crystal; space group; system; theory; remark; result
3C-SiC; F-43m; Hf on C's site, charge +2, Hf relaxed off the site, like an interstitial beside a vacancy, no free-carrier scattering, 1e20 defects/cm³; r2SCAN + T-matrix and Boltzmann transport; "this method missed its lab check on dopants that give free carriers; the defect's scattering is probably a little low"; "average phonon-defect scattering rate at 2 THz 4.7 ns⁻¹; average phonon-defect scattering rate at 3 THz 71 ns⁻¹; average phonon-defect scattering rate at 4 THz 810 ns⁻¹; average phonon-defect scattering rate at 6 THz 340 ns⁻¹; average phonon-defect scattering rate at 8 THz 230 ns⁻¹; average phonon-defect scattering rate at 12 THz 210 ns⁻¹"
wurtzite AlN; -; nitrogen monovacancy (V_N), charge +1, no free-carrier scattering, 1e20 defects/cm³; HSE06 (partly with r2SCAN force constants) + T-matrix and Boltzmann transport; "the same calculation in r2SCAN missed its lab check on dopants that give free carriers; the defect's scattering is probably a little low; a lower structure may have been missed; this charge state may not be the stable one"; "average phonon-defect scattering rate at 2 THz 0.36 ns⁻¹; average phonon-defect scattering rate at 3 THz 2.1 ns⁻¹; average phonon-defect scattering rate at 4 THz 11 ns⁻¹; average phonon-defect scattering rate at 6 THz 120 ns⁻¹; average phonon-defect scattering rate at 8 THz 94 ns⁻¹; average phonon-defect scattering rate at 12 THz 98 ns⁻¹"
hexagonal GaN; -; Mo substituting for Ga, charge +3, no free-carrier scattering, 1e20 defects/cm³; PBEsol (partly with r2SCAN force constants) + T-matrix and Boltzmann transport; "the same calculation in r2SCAN missed its lab check on dopants that give free carriers; the defect's scattering is probably a little low; from a small supercell, whose images affect the defect strongly"; "average phonon-defect scattering rate at 1 THz 0.077 ns⁻¹; average phonon-defect scattering rate at 1.5 THz 0.41 ns⁻¹; average phonon-defect scattering rate at 2 THz 1.4 ns⁻¹; average phonon-defect scattering rate at 3 THz 9.0 ns⁻¹; average phonon-defect scattering rate at 4 THz 54 ns⁻¹; average phonon-defect scattering rate at 6 THz 83 ns⁻¹"
rhombohedral GaInZnO4; R3m; B substituting for Ga, ordered model, charge +2, B relaxed off the site, no free-carrier scattering, 1e20 defects/cm³; HSE06 (partly with r2SCAN force constants) + T-matrix and Boltzmann transport; "the same calculation in r2SCAN missed its lab check on dopants that give free carriers; the defect's scattering is probably a little low; the real, disordered material conducts heat much less well"; "average phonon-defect scattering rate at 0.5 THz 0.11 ns⁻¹; average phonon-defect scattering rate at 1 THz 1.8 ns⁻¹; average phonon-defect scattering rate at 1.5 THz 11 ns⁻¹; average phonon-defect scattering rate at 2 THz 47 ns⁻¹; average phonon-defect scattering rate at 3 THz 93 ns⁻¹; average phonon-defect scattering rate at 4 THz 100 ns⁻¹"